Computed values

amorphous SiO2 with 4.1 OH per nm², reaction O-[C4H12NSi]* + Hf(MeCp)2Me2 → O-Hf(MeCp)2Me* + [C4H12NSi]Me (Hf(MeCp)2Me2 = dimethylbis(methylcyclopentadienyl)hafnium) at a full inhibitor layer of bis(dimethylamino)dimethylsilane (bound by SiMe2(NMe2)2 + H* → SiC4H12N* + C2H7N; 2.1 per nm²), less one molecule per cell,, 1.45 nm² cell, gas at 10 Pa by transition-state theory on optB88-vdW//r2SCAN+rVV10 (remark: not checked against measurements; a higher saddle may lie on the way; from a constrained structure, not a true saddle; one patch of a glass that a learned potential made; the reference layer relaxed to a lower form; the slab has a lower form; the true top may be higher; with estimated vibrations) -> log10 of the surface reaction rate constant relative to the adsorbed state, k in s⁻¹, T = 250 °C -16.0